Within G₀W₀@HSE06, KHf2(PO4)3 (R-3c) (start: HSE06) is found to have a least direct gap by G0W0 from HSE06 of 8.96 eV and an excess of the least direct gap over the band gap by G0W0 from HSE06 of 0.01 eV.